First-principles data

- Hf2Au3In3 (space group P-4m2): PBE average DOS within approximately ±0.4 eV of the Fermi level 0.586 states/eV per atom